Simulation summary

When Mg3CdB8 [P6/mmm] is calculated with HSE06 hybrid DFT (remark: doubtful: it includes the strain energy of another functional's geometry), the ΔE_mix vs. P6/mmm MgB2 and P6/mmm CdB2 is 7.014 meV/atom.